DFT results

KGdCr2O6 (space group P4/mmm, No. 123), (001)-plane biaxial strain: -1.5% by PET-OMat-S (machine-learned potential) → average volume per atom 11 Å³ per atom